DFT results

## periclase (magnesium monoxide), Cr atom occupying a Mg lattice site, charge +2, spin 1, about C2h symmetry, nucleus: Mg with 6 O at 2.06 to 2.14 Å, 3.01 Å from the atom with the most spin, mean of 8 alike
r2SCAN on HSE06 geometries results
remark: the isotropic part lacks core polarization
isotropic part of the ²⁵Mg hyperfine tensor: -0.89 MHz
anisotropic ²⁵Mg hyperfine coupling constant b (A∥ = a + 2b): -0.21 MHz